Calculated properties

| Crystal | Space group | Theory | Remark | Energy of formation [eV per atom] |
|---|---|---|---|---|
| AuCsSe$_3$ | No. 15 | PBEsol+D3(BJ) | doubtful: it includes the strain energy of another functional's geometry | -0.4 |